{"formula": "fergusonite LuTaO4", "sg": "No. 15", "case": "biaxially strained by +1% in the (001) plane, cell otherwise fixed", "xc": "r2SCAN", "theoretical direct gap E_g,dir [eV]": 4.751}
{"formula": "HfAgZn2", "sg": "Fm-3m", "xc": "HSE06", "volume per atom [Å³/atom]": 16.7}
{"formula": "Ga5AlP2As4", "sg": "No. 25", "xc": "GW (G0W0@PBE)", "theoretical band gap [eV]": 1.87}
{"formula": "C28H32CdO9", "sg": "C2", "case": "at 1.5 GPa", "xc": "rVV10", "theoretical direct gap E_g,dir [eV]": 2.716}
{"formula": "Ta6GeSb", "sg": "No. 200", "xc": "MACE-MPA-0 (machine-learned potential)", "isotropic aggregate V_P [km/s]": 4.681, "polycrystalline transverse sound velocity [km/s]": 2.283, "Debye temperature from elastic constants [K]": 292.6}
{"formula": "Pb4SnS2Se3", "sg": "No. 166", "xc": "PBEsol", "lowest zone-centre optic mode frequency (negative when imaginary) [cm-1]": 34.14}
{"formula": "Ti3Co3Ge2Si", "sg": "No. 189", "case": "-2% strain applied along the [11-20] axis", "xc": "PET-OMat-S (machine-learned potential)", "energy relative to the unstrained structure [meV atom⁻¹]": 3.439, "σ_uniaxial (tensile > 0) [GPa]": -4.181}
{"formula": "ZrTaSe4", "sg": "No. 12", "xc": "r²SCAN+rVV10", "volume per atom [Å³/atom]": 23.8}
{"formula": "BaSrBi4O12", "sg": "No. 12", "case": "biaxial ε_∥ = +1.6%, (001) plane", "xc": "PBEsol", "CBM effective mass [m₀]": 0.41}
{"formula": "Ti2C", "sg": "No. 164", "xc": "SCAN", "theoretical band gap [eV]": 0.00}
{"formula": "Zn2SeO", "sg": "No. 115", "xc": "PBEsol+U+D4", "CBM effective mass [m₀]": 0.09}
{"formula": "Cd2Zn4Se3Te3", "sg": "P3m1", "xc": "PET-OMat-S (machine-learned potential)", "lowest zone-centre optic mode frequency (negative when imaginary) [cm-1]": 17.49}